Si on Ga's site with added H near the interface of amorphous SiO2 on β-Ga2O3(-201), 2.5 Å inside β-phase Ga$_2$O$_3$ from interface #1 by HISS (remark: one site in one model; its depth differs with its charge; not checked against measurements) -> passivation reaction energy (negative if exothermic) exchanging atoms with H2 molecules (Fermi level at mid-gap of β-Ga2O3) -1.39 eV
RuTi (Pm$\bar{3}$m, No. 221), Sc-on-Ti substitution by r²SCAN (remark: not checked against measurements) -> solution energy (against bulk Sc and bulk Ti) 0.30 eV
a single F adatom on Al(100) by PBEsol (remark: not checked against measurements) -> adsorption energy from the free atom (negative if bound) -5.529 eV
4H-SiC, pair made of Si on the C site and a Sc-on-Si substitution, 4H polytype, charge 0, spin 1/2, on the quasi-cubic site of C and the quasi-cubic site of Si, about C3v symmetry, nucleus: C with 4 Si at 1.96 to 1.99 Å and 1 Sc at 2.28 Å, 4.81 Å from the atom with the most spin by DD-PBE0 on HSE06 geometries -> isotropic ¹³C hyperfine coupling a -0.31 MHz, axial ¹³C hyperfine coupling b (A∥ = a + 2b) 1.55 MHz, net spin on the atom (in its Voronoi cell) 0.011 electrons
amorphous Ru$_{46}$W$_{28}$N$_{26}$ with one added La atom, atom relaxed after insertion at the largest voids, unweighted mean over sites by r²SCAN (remark: this method missed its lab check; a learned potential made the glass; a lower path may be missing; single hops understate the barrier to diffusion) -> barrier of the easiest single hop 3.29 eV
zircon-type HfSiO$_4$, pair made of H in an interstitial position and a La-on-Hf substitution, q = -1, S = 1/2, approximately C1 symmetry by DD-PBE0 on HSE06 geometries (remark: this charge is never the stable one) -> net spin on all the H atoms 0.60 electrons, net spin on all the Hf atoms 0.02 electrons, net spin on all the La atoms 0.00 electrons, net spin on all the O atoms 0.38 electrons, net spin on all the Si atoms 0.00 electrons
α-cristobalite SiO2(101) with 4.9 single silanols per nm², band of the Si-O stretch of O bonded to Mo and Si (mixed with the Mo-O stretch of O bonded to Mo and Si; one mode per cell) at the reacting site after the step O-MoOCl3* + H2S → O-MoOCl2(SH)* + HCl (earlier: MoOCl4 binds at O-H and loses Cl as HCl), 1.6 nm² cell by rev-vdW-DF2 (remark: the product may have lower forms) -> mean length of the stretching bonds 1.666 Å
Mo(CO)6 adsorbed on fluorinated bixbyite In2O3(111) with 3.4 bridging F per nm², intact molecule, surface coverage 0.56 nm^-2 by HSE06-D3//r²SCAN+rVV10 (remark: not checked against measurements) -> adsorption energy (negative if bound) -0.79 eV
Al,W-codoped polar orthorhombic Hf$_{0.5}$Zr$_{0.5}$O$_2$ (Pca2₁) with 12.5% Al and 6.25% W on the cation sites, 0 GPa, one Hf$_{13}$Zr$_{13}$Al$_4$W$_2$O$_{64}$ quasirandom supercell, spatially uniform +P to −P switching, cross-plane oxygen motion through Pbcm by HSE06 on r²SCAN+rVV10 geometries (remark: not checked against measurements) -> switching barrier 193.7 meV per formula unit
aqueous cleavage of the Ti-N bond of Ti(OH)3-NHTi(OH)3 (a cluster model of the oxidised surface of a nitride of Ti) by HF2⁻ with NH4⁺, reactants plus 3 explicit H2O, preformed etchant complex conc. 1 M, incoming group attaches to the metal first by ωB97M-V/SMD//B3LYP-D4 (remark: this method missed its lab check; no saddle was found, so a constrained structure stands in for it; includes the metal's uptake of water; the metal may hold too few waters; forms with a further bridge, which can be much lower, were left out) -> electronic energy of the third transition state relative to the separated reactants (Ti-N breaks) -146.6 kJ/mol
rutile SnO2 (P42/mnm), As on Sn's site, charge +1 by PBEsol (partly with r²SCAN force constants) + T-matrix (remark: not checked against measurements; the defect's scattering is probably a little low; a charged defect's resonance can depend on the cell's size) -> lowest resonant phonon-scattering frequency (sharp or broad, from the scattering phase shifts) 4.5 THz
gaseous NbF4(OtBu), name: (tert-butoxo)tetrafluoroniobium by G0W0@ωB97X-D3(BJ)//ωB97X-D3(BJ) (remark: not checked against measurements) -> binding energy of occupied level 1 (counted from the highest, with levels of like energy grouped) 12.1 eV, binding energy of occupied level 2 (counted from the highest, with levels of like energy grouped) 13.7 eV, binding energy of occupied level 3 (counted from the highest, with levels of like energy grouped) 13.9 eV, binding energy of occupied level 4 (counted from the highest, with levels of like energy grouped) 14.0 eV, binding energy of occupied level 5 (counted from the highest, with levels of like energy grouped) 14.3 eV, binding energy of occupied level 6 (counted from the highest, with levels of like energy grouped) 14.4 eV
short-circuited W(110)/ZrO$_2$(001)/W(110) capacitor with a polar Pca2_1 film, 8 cation planes thick, bcc W strained to fit the film, abrupt single-domain model, polarization counted from cubic fluorite, with 1/2 H added for each outermost cation at its top interface, polarized toward the top interface by r²SCAN+rVV10 (remark: not checked against measurements) -> out-of-plane electric field in the film (negative if it opposes the polarization) 0.8 MV/cm
α-Al$_2$O$_3$, pair made of a Si-on-Al substitution and a Ca-on-Al substitution, charge -1, spin 1/2, about C1 symmetry, nucleus: O with 1 Si at 1.75 Å and 3 Al at 1.87 to 2.15 Å, 1.75 Å from the atom with the most spin by HSE06 (remark: this charge is never the stable one) -> isotropic ¹⁷O hyperfine coupling a -110 MHz, axial ¹⁷O hyperfine coupling b (A∥ = a + 2b) -8.34 MHz, quadrupole coupling eQVzz/h of ¹⁷O -3.21 MHz, field-gradient asymmetry η 0.89, net spin on the atom (in its Voronoi cell) 0.057 electrons, net s spin on the atom (in its PAW sphere) 0.011 electrons
gas-phase reaction of Co(CH$_2$CHCH$_2$)(CO)$_2$ with HI giving the oxidative-addition product CoH(CH$_2$CHCH$_2$)I(CO)$_2$ by ωB97M-V//ωB97X-D3(BJ) (remark: this method missed its lab check on transition metals' reaction enthalpies; a species has a lower, rearranged form; the path may end in a higher isomer of the product) -> reaction enthalpy at 298 K -74.1 kJ/mol, Gibbs energy of reaction at 100 °C and 1 bar -14.8 kJ/mol, Gibbs energy of reaction at 200 °C and 1 bar 1.2 kJ/mol, Gibbs energy of reaction at 300 °C and 1 bar 17.1 kJ/mol, Gibbs energy of reaction at 400 °C and 1 bar 33.0 kJ/mol
interstitial H near the interface of pseudomorphic Ge on Si(001), 0.0 Å into the Si from interface 1, bonded to 1 Ge + 1 Si at charge +1, bonded to 1 Si at charge -1 by HSE06 (remark: one site in one model; this method missed its lab check) -> isotropic Ge-73 hyperfine coupling of the atom with the most spin (charge state 0) -45.0 MHz
Mo(110) with 0.5 ML O in threefold hollows, (2×1), band of the symmetric Mo-N stretch of NH bonded to two Mo and N (mixed with the skeletal bend at NH bonded to two Mo and N; one mode per cell) at the reacting site after the step N2H4 → NHNH2* + H* (N2H4 dissociates at a bond to H), 1.1 nm² surface cell by r²SCAN+rVV10 (remark: the product may have lower forms) -> mean length of the stretching bonds 2.144 Å, Cartesian force constant between the bond's two atoms (along the bond) 8.7 eV/Å², share of the named motion in the band 55 %
heterobilayer of monolayer H-MoTe$_2$ over a polar monolayer of CuBiP$_2$S$_6$, √3×√3 on 1×1 cells, rotated by 30°, the polar layer strained to fit, the polar layer's dipole away from H-MoTe2, which lies on its side without the Cu by r²SCAN+rVV10 (remark: not checked against measurements) -> valence band offset (H-MoTe2's edge minus the polar layer's) 1.197 eV, valence band edge of H-MoTe2 relative to the vacuum below the polar layer -4.794 eV, conduction band offset (H-MoTe2's edge minus the polar layer's) 0.080 eV, conduction band edge of H-MoTe2 relative to the vacuum below the polar layer -3.608 eV
Ge at the fcc Rh Σ9 (114)[1$\bar{1}$0] symmetric tilt GB, 1 solute atom per 1.23 nm² by RPBE (remark: only its sign in r2SCAN was checked against measurements; the fracture surfaces are metastable) -> Rice-Wang change in the work of separation per solute atom (negative if embrittling) (solute at its most stable site on either fracture surface) -0.96 eV
a free-standing (001) film of 6 cation layers cut from polar orthorhombic (Pca21) ZrO2, polar axis c, 1×2 cell, with 2 × (OH⁻ added on the positive face and H⁺ added on the negative face), doped with 1 Nb for Zr and 1 N for O per 53 Å² cell, dopants in the outermost cation layer at the polarization's positive face by one-shot HSE06 on r²SCAN+rVV10 orbitals and geometries (remark: the same calculation in r2SCAN+rVV10 missed its lab check; includes a lasting rearrangement of the host) -> segregation energy from the film's middle (negative if favorable) -1.155 eV per Nb
amorphous oxide with a metal composition of In:Ga:Zn = 1:3:2, Zn atom (bonded to 4 O at 1.95 to 2.00 Å), no defects, quench #8 by r²SCAN with semicore states (remark: such values missed their lab check; a learned potential made the glass) -> quadrupole coupling C_Q of ⁶⁷Zn -17.6 MHz
surface decomposition of HCHO* to HCO* + H* on the Si termination of Mo$_5$Si$_3$(110) by RPBE//rev-vdW-DF2 -> activation barrier from the adsorbed reactant 0.76 eV, energy of the transition state relative to the gas-phase reactant -0.31 eV
bare (010) surface of β-Ga$_2$O$_3$, reaction GaCl3(N2H4)* + 3 H* (on O) → Ga vacancy holding 3 H + GaCl3(N2H4)(g) at a top Ga atom (originally bonded to 3 O), 1.37 nm² supercell by rev-vdW-DF2//r²SCAN+rVV10 (remark: not checked against measurements; a state may be metastable; the surface is metastable, as it has a lower form) -> desorption energy of the etch product 3.30 eV
gas-phase dissociation SiMe3(hfac)⁻ → SiMe2(hfac) + CH3⁻, hfac: hexafluoroacetylacetonato by ωB97M-V//ωB97X-D3(BJ) (remark: not checked against measurements) -> dissociation energy at 0 K 3.07 eV
CoSi$_2$ (Fm$\bar{3}$m, No. 225), randomly distributed F_Co substitutional defects, defect-to-lattice-site ratio 12.1:100, corresponding to 36% of the cobalt positions by PBEsol (remark: the lattice partly rebuilt itself on relaxing; a cell changed shape, which a film might not allow) -> density 4.22 g/cm³, volume change from the perfect crystal with as many sites (uncertain by 0.5 points or more) 5.5 %
an antiparallel bilayer of CdI2-type ZnBr2 on SnSe2 sliding from AbC AcB to AbC BaC stacking, sites lettered from the bottom, anions in capitals, strained to a common lattice by optB86b-vdW (remark: not checked against measurements) -> lattice constant 3.791 Å, change in the electrostatic potential step (vacuum above minus below) -28.5 mV, switchable 2D polarization (half the magnitude of the change in the vertical dipole per area) 0.126 pC/m
hydroxylated monoclinic ZrO2(-111), with 4.5 bridging OH per nm², C atom (bonded to 3 H and C) of intact adsorbed Si(nPr)(OMe)3, coverage 0.75 per nm² by PBEsol ΔSCF on r²SCAN+rVV10 geometries (remark: its lab check passed, but had no case like this; a bond of the surface opens) -> core-level C 1s binding energy (from the vacuum level of the adsorbate-free surface, calibrated to one measured line) 290.31 eV
amorphous In-Zn-O with In:Zn = 1:2, In atom (bonded to 6 O; 3.75 Å from the defect) at interstitial H (charge -1; as H on metal; nearest metals Zn at 1.6 Å, In at 1.8 Å, Zn at 2.4 Å, Zn at 2.9 Å and Zn at 3.1 Å) by r²SCAN (remark: such values missed their lab check, which had only other elements; a learned potential made the glass; usually not the lowest form at this charge; the sign means little, as η is near 1) -> quadrupole coupling C_Q of ¹¹⁵In 123 MHz, field-gradient asymmetry η 0.95
a Ga dangling bond (backed by three As) near the interface of HfO2 on GaAs(110), 1.0 Å into the GaAs from interface 2, the lower (110) face of GaAs against HfO2, total charge 0, reaction: Ga• + H2O → Ga-OH + H by HSE06 + transition-state theory with a kT/h prefactor (remark: one path at one site in one model; the dangling bond's spin starts on another atom; the released atom ends up bonded, not free; not checked against measurements) -> log10 of the zero-point-corrected reverse rate per second (at 125 °C) 2.3, log10 of the zero-point-corrected reverse rate per second (at 400 °C) 6.9
GaN, pair made of a vacant Ga site and a S-on-N substitution, charge -2, Cs symmetry, local vibrational mode: the 3rd highest of 4, in a phonon gap by PBEsol at r²SCAN's lattice (remark: its lab check passed, but had no case like this) -> harmonic wavenumber 377 cm-1
fluorinated (001) surface of monoclinic HfO$_2$, 7.6 bridging F per nm², with 0.9 O per nm² subsequently replaced by 2 F each, recoil ejection of HfF from the surface, outward-normal kick to the whole HfF group incl. shared ligands, 5 Hf-O, 1 Hf-F and 1 F-Hf bonds to the surface, Hf 2.23 Å below the highest atom, 1.06 nm² cell, 0 K by r²SCAN -> mean Bader charge of the F bonded to it (before the kick) -0.74 e, mean Bader charge of the Hf bonded to it (before the kick) 2.74 e, mean Bader charge of the O bonded to it (before the kick) -1.29 e
N-doped 2H-MoSe$_2$ (P63/mmc) with 1% of Se sites substituted (3.2×10²⁰ cm⁻³), layered bulk, neutral dopants in a periodic supercell, undoped r2SCAN+rVV10 lattice parameters, without SOC by LAK on r²SCAN+rVV10 geometries (remark: not checked against measurements; its carriers are neither clearly free nor bound; the valence band edge is ill-defined) -> shift on doping of the lowest level into which the valence band edge splits (minority spin) -0.226 eV, spectral weight of the lowest level into which the valence band edge splits (minority spin) 40 %, shift on doping of the second-lowest level into which the valence band edge splits (minority spin) 0.221 eV, spectral weight of the second-lowest level into which the valence band edge splits (minority spin) 57 %